Calculated properties

1. corundum-type Ga2O3, Ga vacancy, defect charge -3, conc. 1E20 cm-3, w/o free-carrier scattering, directional avg.: PBEsol (partly with r²SCAN force constants) + T-matrix and Boltzmann transport (remark: the same calculation in r2SCAN missed its lab check on dopants that give free carriers; the defect's scattering is probably a little low; the change in the bonds probably reaches beyond the atoms calculated; a lower structure may have been missed; this charge state may not be the stable one) κ_lat at 300 K with boundary scattering (L = 20 nm) 4.88 W m-1 K-1, κ_lat at 300 K with boundary scattering (L = 100 nm) 7.16 W m-1 K-1, κ_lat at 300 K with boundary scattering (L = 1000 nm) 10.3 W m-1 K-1
2. ZnInGaO4 (R3m), W on In's site, ordered model, charge +3, no free-carrier scattering, averaged over directions: PBEsol (partly with r²SCAN force constants) + T-matrix and Boltzmann transport (remark: the same calculation in r2SCAN missed its lab check on dopants that give free carriers; the defect's scattering is probably a little low; the change in the bonds probably reaches beyond the atoms calculated; the real, disordered material conducts heat much less well) phonon thermal conductivity at 300 K and a defect density of 1 × 10¹⁷ cm⁻³ 23.2 W m-1 K-1, phonon heat conductivity for 1 × 10¹⁸ defects per cubic centimetre at 300 K 23.0 W m-1 K-1, κL at 300 K with 1 × 10¹⁹ defects/cm³ 21.2 W m-1 K-1, phonon thermal conductivity at 300 K and a defect density of 1 × 10²⁰ cm⁻³ 15.0 W m-1 K-1, phonon heat conductivity for 1 × 10²¹ defects per cubic centimeter at 300 K 7.04 W m-1 K-1
3. 4H-SiC (P6_3mc), Sn at the C position (SnC), 4H phase, 1×10²⁰ cm⁻³ neutral defects on C h sites: HSE06 (partly with r²SCAN force constants) + T-matrix and Boltzmann transport (remark: the same calculation in r2SCAN missed its lab check; from a small supercell, whose images affect the defect strongly) lattice thermal conductivity perpendicular to the c axis at 300 K 155 W m-1 K-1, phonon thermal conductivity parallel to the c-axis at T = 300 K 139 W m-1 K-1
4. MgO, H at the O position (HO), 1E20 defects/cc, defect charge +1, free-carrier scattering off: HSE06 (partly with r²SCAN force constants) + T-matrix and Boltzmann transport (remark: the same calculation in r2SCAN missed its lab check on dopants that give free carriers; the defect's scattering is probably a little low) κL (300 K, defect IFC perturbation only) 49.2 W m-1 K-1
5. AlN, H at an interstitial site (H_i), defect charge +1, conc. 1E20 cm-3, w/o free-carrier scattering, directional avg.: r²SCAN + T-matrix and Boltzmann transport (remark: this method missed its lab check on dopants that give free carriers; the defect's scattering is probably a little low; rough, as an atom is too loosely held to be harmonic) κ_lat at 300 K with defect-induced IFC changes alone (defect mass set to zero) 138 W m-1 K-1
6. GaAs, I at the As position (IAs), 1E20 defects/cc, defect charge +2, free-carrier scattering off: PBEsol (partly with r²SCAN force constants) + T-matrix and Boltzmann transport (remark: the same calculation in r2SCAN missed its lab check on dopants that give free carriers; the defect's scattering is probably a little low) κL (300 K, defect IFC perturbation only) 22.6 W m-1 K-1
7. cubic C (Fd-3m), Au at a substitutional site (AuC), neutral defect with 3 unpaired electrons: PBEsol (partly with r²SCAN force constants) + T-matrix and Boltzmann transport (remark: the same calculation in r2SCAN missed its lab check; leaves out scattering by the defect's spin or reorientation; from a small supercell, whose images affect the defect strongly) phonon thermal conductivity at 300 K and a defect density of 1 × 10¹⁷ cm⁻³ 2280 W m-1 K-1, phonon heat conductivity for 1 × 10¹⁸ defects per cubic centimetre at 300 K 2130 W m-1 K-1, κL at 300 K with 1 × 10¹⁹ defects/cm³ 1450 W m-1 K-1, phonon thermal conductivity at 300 K and a defect density of 1 × 10²⁰ cm⁻³ 458 W m-1 K-1
8. cubic In2O3, Ge at the In position (GeIn), S6 site of the In sublattice, net charge +1, 1x10^20 defects per cm^3, ignoring scattering by free electrons and holes: HSE06 (partly with r²SCAN force constants) + T-matrix and Boltzmann transport (remark: the same calculation in r2SCAN missed its lab check on dopants that give free carriers) κL (300 K, defect mass perturbation only) 12.6 W m-1 K-1